Simulation summary

Q: What does DFT (PBEsol) give for FeO (space group Fm-3m) (remark: in its own antiferromagnetic order)?
A: The magnetic moment is 0.00 μB/atom.

Task: estimate the PBE+D3 result for orthorhombic perovskite NaMnF3 (remark: in its own antiferromagnetic order).
Answer: magnetic moment 0.00 μB/atom